{"compound": "thortveitite-type In₂Si₂O₇", "system": "on the lattice of Sc2Si2O7", "method": "DFT-PBE", "calculated band gap E_g [eV]": 3.10}